Calculations on CdHg5S6 [C2] with PW91 (remark: doubtful: it includes the strain energy of another functional's geometry) yield a formation energy from the elements of -0.2 eV atom⁻¹.
Calculations on MnFeCo6 [P4/mmm, no. 123] with DFT-PBE (remark: doubtful: it includes the strain energy of another functional's geometry) yield a formation energy from the elements of 0.1 eV atom⁻¹.
Experiment gives TiSO5 (phase not stated) a formation enthalpy of -1637 kJ/mol (298 K). With r2SCAN+rVV10, we obtain for TiSO5 [Pnma, no. 62] (remark: doubtful: it includes the strain energy of another functional's geometry) a formation energy from the elements of -2.3 eV atom⁻¹.
With DFT-PBE, we obtain for LuV4Al8 [I4/mmm] a formation energy from the elements of -0.3 eV atom⁻¹.
With DFT-r2SCAN, we obtain for MgTi11Si8 [P4/m, no. 83] (remark: doubtful: it includes the strain energy of another functional's geometry) a formation energy from the elements of -0.7 eV atom⁻¹.
With PET-MAD-S 1.6 (machine-learned potential), we obtain for a sheet of HgSnS2 a formation energy from the elements of -0.2 eV atom⁻¹.
Calculations on Li2BaSi4 [Ima2, no. 46] with DFT-PBEsol (remark: doubtful: it includes the strain energy of another functional's geometry) yield a formation energy from the elements of -0.3 eV atom⁻¹.
Calculations on Ti2TaWN4 [P3m1] with DFT-PBE (remark: doubtful: it includes the strain energy of another functional's geometry) yield a formation energy from the elements of -1.3 eV atom⁻¹.